Calculated properties

With r2SCAN, we obtain for CaAu4InGa2 (space group R-3m) (remark: metallic, and in good metals electrons carry most of the heat) a ratio of bulk to shear moduli (K/G) of 3.99, a speed of longitudinal sound waves of 2.98 km s⁻¹, a speed of sound (transverse waves) of 1.29 km s⁻¹, an average sound velocity of 1.46 km s⁻¹, a T_Debye of 159 K and a minimum phonon thermal conductivity of 0.41 W/m·K.
With r2SCAN, we obtain for A-type Pr2O3 (space group P-3m1) a ratio of bulk to shear moduli (K/G) of 2.85, a speed of longitudinal sound waves of 5.28 km s⁻¹, a speed of sound (transverse waves) of 2.58 km s⁻¹, an average sound velocity of 2.90 km s⁻¹, a T_Debye of 343 K and a minimum phonon thermal conductivity of 0.92 W/m·K.